Computed values

## Ca3Mg2Al4Si4As2 (space group C2/m, monoclinic)
r2SCAN meta-GGA results
K_0: 61 GPa

## BeGeO3 (space group Aem2, orthorhombic)
a fit to the RPA's screening (on r2SCAN's bands) results
screening parameter μ: 1.39 Å⁻¹

## KNa11Al4F24(0001) (space group R3, rhombohedral)
r2SCAN meta-GGA results
remark: may be polar
surface energy σ: 0.6 J m⁻²

## Sc4ZrP5 (space group P6_3/mmc, hexagonal), spin-orbit: if heavy
isotropic Eliashberg theory in r2SCAN results
r2SCAN superconducting transition temperature from isotropic Eliashberg theory including any spin-orbit correction: 8.0 K